Calculated properties

With rev-vdW-DF2, we obtain for the reaction Mo(N(CH3)2)2(NH)* + H* → Mo(N(CH3)2)(NH)* + HN(CH3)2* on Mo/N-terminated β-Mo2N(001) (remark: the saddle is only one stage's, and another may be higher; DFT didn't follow the whole path) a TS Mo···N distance (bond cleavage) of 2.81 angstrom, a nitrogen-hydrogen distance in the activated complex (bond being formed) of 1.05 angstrom, an absolute value of the transition-state imaginary frequency, frozen slab of 139 cm-1, a Bader charge on the adsorbate in the transition state (net) of -0.48 e and a change in forward activation energy on including zero-point energy of 0.13 eV.